Computed values

Calculations on C5H3I2N (space group Fmm2) (at 3 GPa) with HSE06+D3 yield a calculated band gap of 3.64 eV. Calculations on Hf2PbC (space group P63/mmc) with LAK yield a calculated band gap of 0.00 eV. In experiments on AlPO4 (phase not stated), the optical gap is 8.1 eV. Calculations on AlPO4 (space group Cmcm) with evGW0@r2SCAN yield a calculated band gap of 8.85 eV. With HSE06+D3(BJ), we obtain for CH4N2S (space group P21212) a calculated band gap of 4.23 eV. With DFT-LDA, we obtain for C14H16Cl2N2O6 (space group P-1) a calculated band gap of 1.38 eV. Calculations on Ti3PtS8 (space group R-3m) (+1.5% biaxial strain parallel to (0001)) with evGW@r2SCAN yield a calculated band gap of 1.37 eV. With HSE, we obtain for DyCuPb (space group P4/nmm) a calculated band gap of 0.00 eV. With DFT-LDA, we obtain for C4F6 (space group R-3m) (+3% biaxial strain parallel to (0001)) a calculated band gap of 6.07 eV. With HSE06+D3(BJ), we obtain for Ni3Nb2S8 (space group P-3m1) (remark: not the ground state) a calculated band gap of 1.47 eV. When unstrained V3Al (A15, Pm-3n) is measured, the band gap is 0 eV (a metal, no gap). With r²SCAN, we obtain for A15 V3Al (+1% biaxial strain parallel to (001)) a calculated band gap of 0.00 eV. Calculations on Ag3InAl2Se6 (space group I212121) with GGA-PBEsol yield a calculated band gap of 0.61 eV. Calculations on Ta3V3N10 (space group Amm2) (+1% biaxial strain parallel to (001)) with HSE yield a calculated band gap of 1.43 eV. Calculations on PuTe (space group Pm-3m) with HSE yield a calculated band gap of 0.00 eV. Measurements on unstrained InSe (phase not stated) find a band gap of 1.25 eV. With HSE06+D3, we obtain for InSe (space group C2/m) (+2% uniaxial strain along [100]) a calculated band gap of 1.85 eV. With HSE, we obtain for ZrVS3Se (space group Pm) (-1.5% uniaxial strain along [010]) (remark: doubtful) a calculated band gap of 0.22 eV. Calculations on PNO2F6 (space group C2/m) with rev-vdW-DF2 yield a calculated band gap of 3.25 eV. Calculations on CsAuO (space group I4/mmm) with CAM-B3LYP yield a calculated band gap of 5.33 eV. Calculations on ZnSiSe (space group P3m1) with r2SCAN+SOC yield a calculated band gap of 0.00 eV. Experiment gives VN (NaCl type, Fm-3m) at ambient pressure a band gap of 0 eV (a metal, no gap). With HSEsol, we obtain for rock-salt VN (at 16 GPa) a calculated band gap of 0.00 eV. With B1WC, we obtain for TlGaSSe (space group P3m1) (+1.5% uniaxial strain along [1-100]) (remark: doubtful: the step to a band edge, which was taken from another method's bands, may not hold here) a calculated band gap of 0.85 eV. Calculations on Be3Cd3SeTe5 (space group P3m1) (on the lattice of Be3Zn3SeTe5) with r²SCAN yield a calculated band gap of 1.37 eV. With optB88-vdW, we obtain for TiCoGe (space group P-62m) a calculated band gap of 0.00 eV. With HSE, we obtain for ordered Sc2In0.5Al0.25Ga0.25 (space group Imm2) ((100) biaxial strain, ε_∥ = +4.5%, ε_⊥ = 0) a calculated band gap of 0.00 eV. Calculations on CoNiCu4Al4 (space group Cm) (at 3 GPa) with GGA-PBEsol yield a calculated band gap of 0.00 eV. With PBEsol+DMFT, we obtain for BiNi2GaO6 (space group R3) (-1.2% biaxial strain parallel to (11-20)) a calculated band gap of 0.74 eV. With HSE, we obtain for TiNi6Si (space group P4/mmm) a calculated band gap of 0.00 eV. Calculations on C4Br2F6Te (space group C2/c) (in the C4Cl2F6Te lattice) with AM05 yield a calculated band gap of 2.41 eV. Calculations on ordered IrGa0.2Al0.8 (space group P4/mmm) ([110], [001] shear strain component = +3%) with HSE yield a calculated band gap of 0.00 eV. Calculations on TaPd6Al (space group P4/mmm) (uniaxially strained by +1% along [001]) with revTPSS yield a calculated band gap of 0.00 eV. Calculations on RbAlAsH (space group P63mc) (in the RbAlPH lattice) with HSE yield a calculated band gap of 2.60 eV. Calculations on SrZn7O8 (space group P3m1) with r²SCAN yield a calculated band gap of 1.42 eV. Calculations on Y2Ag2Ga3 (space group C2/m) with HSE yield a calculated band gap of 0.00 eV.